{"formula": "Pb2ZrTiO6", "sg": "R3m", "case": "Ir on Ti's site", "xc": "DD-RSH-CAM", "distance from the Ir atom to its nearest neighbour, O (charge +5) [Å]": 1.83, "displacement of the Ir atom from the lattice site (charge +5) [Å]": 0.18, "distance from the Ir atom to its nearest neighbour, O (charge +3) [Å]": 1.84, "displacement of the Ir atom from the lattice site (charge +3) [Å]": 0.20, "distance from the Ir atom to its nearest neighbour, O (charge +2) [Å]": 1.85, "displacement of the Ir atom from the lattice site (charge +2) [Å]": 0.16}
{"formula": "magnesium aluminum oxide spinel", "sg": "Fd-3m", "case": "Ir substituting for Mg", "xc": "DD-RSH-CAM", "distance from the Ir atom to its nearest neighbour, O (charge +3) [Å]": 1.82, "displacement of the Ir atom from the lattice site (charge +3) [Å]": 0.04, "distance from the Ir atom to its nearest neighbour, O (charge +2) [Å]": 1.90, "displacement of the Ir atom from the lattice site (charge +2) [Å]": 0.14, "distance from the Ir atom to its nearest neighbour, O (charge +1) [Å]": 1.93, "displacement of the Ir atom from the lattice site (charge +1) [Å]": 0.16}